Simulation summary

compound  system  theory  remark  net Bader charge of the ruthenium atom in the ground state [e]  Bader charge on Ru in the core-hole state, including the charge of the hole [e]
Ru(0001)-(1×1)-H with H in all fcc hollows  surface Ru atom (bonded to 2 H and 9 Ru, and to C of the adsorbate; 0.1 Å above the adsorbate-free surface's top heavy atom) beside intact adsorbed C2H2, adsorbate coverage of 0.99 per nm²  r2SCAN on r2SCAN+rVV10 geometries  at best metastable, as a reacted form is lower; a bond of the surface opens  0.25  -0.10